Formula, Space group, Method, Result
Sr2LuWO6, C2/m, HSE06, density of states within about 0.2 eV of the Fermi energy 0.300 states/eV per atom
CuNiRuTa, "Pmmm, No. 47", LDA, density of states within about 0.2 eV of the Fermi energy 0.230 states/eV per atom; mean Fermi velocity ⟨vF⟩ 3.700 10⁵ m/s